Compound; Case; Theory; Remark; ΔE vs. AbBcA BcCaB stacking [meV per unit cell]; Interlayer spacing d (between the facing atomic planes) [Å]; Potential step (top vacuum minus bottom vacuum) [mV]
bilayer of α-In2Se3-type Al2Se3 (fourfold side down) midway between AbBcA BcCaB and AbBcA CaAbC stacking; registry given bottom first, anions in caps; LDA; "not checked against measurements; rough, as the gap is nearly or fully closed"; 15.78; 3.291; -3249.4